Computed values

HfTiSnS6 (space group P3m1) | HSE06 (remark: doubtful: it includes the strain energy of another functional's geometry) | heat of formation -1.17 eV per atom
TaAu (space group P4/mmm) | RPA@PBEsol (remark: doubtful: it includes the strain energy of another functional's geometry) | heat of formation -0.04 eV per atom